Calculated properties

r2SCAN predicts that a V6GaSn(100) slab (#200) has a r2SCAN molecular adsorption energy of NH3 of -1.21 eV.
r²SCAN+rVV10 gives a MgGa2SnN4(010) slab (#31) a γ_surf of 1.94 J/m².
r2SCAN predicts that a K8LiAg7Bi8Cl40(10-1) slab (#5) (remark: perhaps lowered by a distortion) has a γ_surf of 0.19 J/m².
r²SCAN+U gives Li2NiSiO4 (Pmn21) a formation enthalpy of -2.38 eV/atom.
r2SCAN predicts that a Fe5Ga3Ge2(100) slab (#4) has a γ_surf of 1.14 J/m².
r2SCAN predicts that tin niobate (SnNb2O6) (#15) has a formation enthalpy of -2.60 eV/atom.
HSE06 gives yttrium orthovanadate (YVO4) (#141) a smallest HSE06 direct gap between the first and second conduction bands near the band edge (up to 5 eV) of 0.76 eV.
r2SCAN gives the (10-10) surface of ScAlCO (P63mc) a γ_surf of 1.62 J/m².
r2SCAN predicts that an isolated Ru solute atom in Co7Ni (#225) has a solution energy of Ru relative to its pure element of 0.53 eV, an enthalpy of solution of Ru at saturation of 0.53 eV and a relaxation volume of the Ru solute of 4.6 Å^3.
r²SCANh predicts that Cd8Ga8AsP7S8 (#1) has a calculated E_gap with SO coupling of 2.11 eV, a ρ of 4.61 g/cc and an energy relative to competing phases of 38 meV per atom.
r2SCAN predicts that the He interstitial (He_i) in Nb10C7 (#12) has an E_bind (single He interstitial) of -2.94 eV, a lattice volume expansion due to a single helium interstitial of 4.4 Å^3 and a Δμ_tot of the cell upon incorporation of a single He atom of 0.00 μB.
DD-r²SCANH with spin-orbit coupling predicts that barium zinc oxysulfide (BaZnOS) (#63) has a lowest direct band-to-band transition energy minus band gap in DD-r2SCANH of 0.49 eV.
RPBE gives Nb3W5 (R3m) (slab: large) (remark: −1.96 eV on another face) a DFT (RPBE) adsorption energy for O* of -1.46 eV.
the study of doping limits (r²SCAN, against HSE06's band edges) predicts that In4SnSe4 (Pa-3) has an EF − EV at the p-type doping limit of 0.35 eV and a CBM energy minus n-type Fermi-level pinning energy of -0.27 eV.
r2SCAN predicts that an ordered Ta0.25Nb0.75C(201) slab (#65) has a DFT-r2SCAN adsorption energy of atomic fluorine of -1.567 eV.
the study of a defect (r²SCAN, against HSE06's band edges) gives Al incorporated on the Si sublattice (Al_Si) in FeSi-type ruthenium monosilicide (#198) a defect formation energy for a midgap Fermi level, minimized over the allowed atomic chemical potentials of 0.54 eV.
r2SCAN predicts that wurtsalt ZnZrN2 has a ρ of 6.24 g/cc, an energy relative to competing phases of -57 meV per atom and a cohesion energy of 5.31 eV/atom.
RPBE gives a Pd3S4(211) slab (#227) a γ_surf of 0.44 J/m².
RPBE gives a CeSiO(10-14) slab (#166) a DFT (RPBE) adsorption energy for N* of -0.43 eV.
r2SCAN predicts that ZrNb3C4 (#166) has a modulus of rigidity (G) of 206 GPa and a Young modulus of 499 GPa.
r2SCAN gives Y3As2S (#71) a compression modulus of 86 GPa.
the study of doping limits (r²SCAN+rVV10, against HSE06's band edges) predicts that Hg2SnSe4 (#82) has a CBM energy minus n-type Fermi-level pinning energy of -0.49 eV and an EF − EV at the p-type doping limit of 0.39 eV.
r2SCAN gives Sc3GeSe2 (C2/m) a ρ of 4.89 g/cc, an energy relative to competing phases of -19 meV per atom, a cohesion energy of 5.11 eV/atom and an electronic DOS g(EF) of 0.32 per eV per atom.
r2SCAN predicts that Sr2NiRh2 (#64) has a ρ of 6.68 g/cc, an energy relative to competing phases of 11 meV per atom, a cohesion energy of 4.02 eV/atom and an electronic DOS g(EF) of 0.50 per eV per atom.